Calculated properties

Q: What does DFT-r2SCAN give for Mg5Pd4Ag (P4/mmm, No. 123)?
A: The mean Bader charge on magnesium atoms is 1.58 e, the mean Bader charge on palladium atoms is -1.65 e and the mean Bader charge on silver atoms is -1.29 e.

Q: What does DFT-r2SCAN give for Mg2Rh9Ir (P4/mmm, No. 123)?
A: The density of states at the Fermi level with spin-orbit coupling is 1.00 per eV per atom and the atomization energy per atom with SOC is 4.90 eV/atom.

Task: estimate the DFT-r2SCAN result for YAu4Zn6 (P-6m2, No. 187).
Answer: worst-axis ρ_0λ 16.2 ×10⁻¹⁶ Ω m²

Task: estimate the DFT-r2SCAN result for Au2CuGa (P4/mmm).
Answer: mean Bader basin volume V_Bader of Au 19.2 Å³, mean Bader basin volume V_Bader of Cu 11.3 Å³ and mean Bader basin volume V_Bader of Ga 12.2 Å³